PBE+D3(BJ) run on BiSb in F-43m, no. 216 finished: density of states within about 0.2 eV of the Fermi level = 0.507 states/eV per atom, energy relative to the R3m structure = 377.0 meV/atom
DFT (LDA) run on rock-salt ZnTe in Fm-3m, no. 225 finished: density of states within about 0.2 eV of the Fermi level = 0.491 states/eV per atom, mean Fermi velocity = 6.853 10⁵ m/s, shear modulus (Hill average) = 27.64 GPa, Young's modulus (Hill average) = 73.22 GPa, elastic constant C11 = 122.6 GPa, elastic constant C12 = 42.94 GPa [experimental value: ZnTe (F-43m): shear modulus 23.5 GPa, Young's modulus 61.1 GPa]
LAK run on TaNbRu6 in P4/mmm finished: density of states within about 0.2 eV of the Fermi level = 1.011 states/eV per atom
DFT-PBE run on LaInGa in P-6m2, no. 187, +1.5% biaxial strain in the (10-10) plane finished: density of states within about 0.2 eV of the Fermi level = 0.554 states/eV per atom, mean Fermi velocity = 4.935 10⁵ m/s